Simulation summary

Calculations on Fdd2 Sr3P4(010) on P-3m1 BaMg2P2(0001) with r2SCAN+rVV10 yield an interface separation energy of 0.694 J m⁻², a shortest film–substrate distance of 2.59 Å and an interfacial dipole energy of -0.415 eV. Calculations on a film of HfO2(001) (Pbca) on GeAsSe(001) (Pnna) with r2SCAN+rVV10 yield an interface separation energy of 0.383 J m⁻², a shortest film–substrate distance of 2.71 Å and an interfacial dipole energy of 1.28 eV. With r2SCAN+rVV10, we obtain for a film of Al(110) (Fm-3m) on Hf5Ge3(10-10) (P63/mcm) an interface separation energy of 3.25 J m⁻², a shortest film–substrate distance of 2.58 Å and a ΔΦ (film relative to the substrate) of 0.321 eV. Calculations on a film of Pd3Te2(010) (Cmcm) on HgCdTe2(100) (P-4m2) [zincblende (110)] with r2SCAN+rVV10 (remark: this method failed a lab check: work of separation) yield an interface separation energy of 0.861 J m⁻². Calculations on Pm-3m Pd3Sn(100) on P4mm BaTiO3(100) with r2SCAN+rVV10 (remark: this method failed a lab check: work of separation) yield an interface separation energy of 1.83 J m⁻². With r2SCAN+rVV10, we obtain for a film of IrF3(01-12) (R-3c) on Ca2Ge(001) (Pnma) an interface separation energy of 3.13 J m⁻², a shortest film–substrate distance of 2.16 Å and an interfacial dipole energy of 4.84 eV. With r2SCAN+rVV10, we obtain for a film of SrMg2Bi2(10-11) (P-3m1) on CuBS2(103) (I-42d) an interface separation energy of 0.970 J m⁻², a shortest film–substrate distance of 2.49 Å and an interfacial dipole energy of -0.824 eV. Calculations on R-3m Bi4Se3(0001) on Pm-3m Ni3Si(111) with r2SCAN+rVV10 yield an interface separation energy of 1.35 J m⁻², a shortest film–substrate distance of 2.61 Å and a ΔΦ (film relative to the substrate) of -0.811 eV. With r2SCAN+rVV10, we obtain for a film of Au(100) (Fm-3m) on Rb2HgO2(001) (I4/mmm) (remark: this method failed a lab check: work of separation) an interface separation energy of 0.439 J m⁻². With r2SCAN+rVV10, we obtain for a film of PdSb2(110) (Pa-3) on In4Te3(010) (Pnnm) (remark: this method failed a lab check: work of separation) an interface separation energy of 0.627 J m⁻². Calculations on a film of WP2(021) (Cmc21) on Au(111) (Fm-3m) with r2SCAN+rVV10 yield an interface separation energy of 1.73 J m⁻², a shortest film–substrate distance of 2.33 Å and a ΔΦ (film relative to the substrate) of 0.0133 eV. With r2SCAN+rVV10, we obtain for a film of ScAl3(100) (Pm-3m) on Nb5Te4(110) (I4/m) an interface separation energy of 1.16 J m⁻², a shortest film–substrate distance of 2.74 Å and a ΔΦ (film relative to the substrate) of -0.0814 eV. Calculations on a film of ZrSe2(0001) (P-3m1) on AgGaS2(110) (I-42d) with r2SCAN+rVV10 yield an interface separation energy of 0.229 J m⁻², a shortest film–substrate distance of 3.29 Å and an interfacial dipole energy of 0.0394 eV. Calculations on a film of HoTe(100) (Fm-3m) on TlInTe2(211) (I4/mcm) with r2SCAN+rVV10 (remark: this method failed a lab check: work of separation) yield an interface separation energy of 0.770 J m⁻². Calculations on a film of KPrO2(10-14) (R-3m) on Sr4P2O(001) (I4/mmm) with r2SCAN+rVV10 yield an interface separation energy of 0.692 J m⁻², a shortest film–substrate distance of 2.45 Å and an interfacial dipole energy of -1.37 eV. Calculations on a film of Ag(100) (Fm-3m) on Y2SiO5(10-1) (C2/c) with r2SCAN+rVV10 (remark: this method failed a lab check: work of separation) yield an interface separation energy of 0.690 J m⁻². Calculations on a film of Ag2O(110) (Pn-3m) on SiO2(01-11) (P3221) with r2SCAN+rVV10 yield an interface separation energy of 1.60 J m⁻², a shortest film–substrate distance of 1.61 Å and an interfacial dipole energy of -1.34 eV. With r2SCAN+rVV10, we obtain for a film of PbTe(100) (Fm-3m) on Ba5Sb4(001) (Cmce), fit 2 an interface separation energy of 0.695 J m⁻², a shortest film–substrate distance of 3.18 Å and an interfacial dipole energy of 1.75 eV. With r2SCAN+rVV10, we obtain for a film of BaCl2(001) (Pnma) on Si(100) (Fd-3m), fit 2 an interface separation energy of 0.534 J m⁻², a shortest film–substrate distance of 2.28 Å and an interfacial dipole energy of -1.38 eV. With r2SCAN+rVV10, we obtain for P63/mmc V2AlC(0001) on P42/nmc ZrO2(001) (remark: this method failed a lab check: work of separation) an interface separation energy of 2.77 J m⁻². With r2SCAN+rVV10, we obtain for Fd-3m Ge(100) on R-3m NaInS2(10-14) an interface separation energy of 0.700 J m⁻², a shortest film–substrate distance of 2.48 Å and an interfacial dipole energy of 1.05 eV. Calculations on a film of Ni(100) (Fm-3m) on MnPt(001) (P4/mmm) with r2SCAN+rVV10 yield an interface separation energy of 4.02 J m⁻², a shortest film–substrate distance of 2.36 Å and a ΔΦ (film relative to the substrate) of 0.518 eV. With r2SCAN+rVV10, we obtain for F-43m GaSb(111)B on R-3c Ga2O3(0001), fit 2 an interface separation energy of 1.36 J m⁻², a shortest film–substrate distance of 1.89 Å and an interfacial dipole energy of -0.159 eV. Calculations on a film of HfB12(100) (Fm-3m) on ZrSiSe(001) (P4/nmm) with r2SCAN+rVV10 yield an interface separation energy of 0.891 J m⁻², a shortest film–substrate distance of 2.09 Å and a ΔΦ (film relative to the substrate) of -0.280 eV. Calculations on a film of Pd(111) (Fm-3m) on MgSb2O6(001) (P42/mnm) with r2SCAN+rVV10 (remark: this method failed a lab check: work of separation) yield an interface separation energy of 2.21 J m⁻². With r2SCAN+rVV10, we obtain for a film of Ag(111) (Fm-3m) on Hf3Ge2(100) (P4/mbm) an interface separation energy of 2.29 J m⁻², a shortest film–substrate distance of 2.68 Å and a ΔΦ (film relative to the substrate) of 1.10 eV. With r2SCAN+rVV10, we obtain for a film of Ru(0001) (P63/mmc) on Nb3Se4(10-10) (P63/m) an interface separation energy of 2.10 J m⁻², a shortest film–substrate distance of 2.52 Å and a ΔΦ (film relative to the substrate) of 1.47 eV. Calculations on Fm-3m HoS(100) on Fm-3m Cu(100) with r2SCAN+rVV10 yield an interface separation energy of 1.68 J m⁻², a shortest film–substrate distance of 2.61 Å and a ΔΦ (film relative to the substrate) of -2.05 eV. With r2SCAN+rVV10, we obtain for a film of Zr2InN(0001) (P63/mmc) on InS(010) (Pnnm) (remark: this method failed a lab check: work of separation) an interface separation energy of 3.79 J m⁻². Calculations on a film of Ag(110) (Fm-3m) on Li2Se(110) (Fm-3m), fit 4 with r2SCAN+rVV10 (remark: this method failed a lab check: work of separation) yield an interface separation energy of 0.949 J m⁻². With r2SCAN+rVV10, we obtain for a film of Co(111) (Fm-3m) on CuBS2(103) (I-42d) (remark: this method failed a lab check: work of separation) an interface separation energy of 1.83 J m⁻². Calculations on a film of PbS(100) (Fm-3m) on BaCu2S2(100) (Pnma) with r2SCAN+rVV10 yield an interface separation energy of 0.957 J m⁻², a shortest film–substrate distance of 2.25 Å and an interfacial dipole energy of -0.968 eV.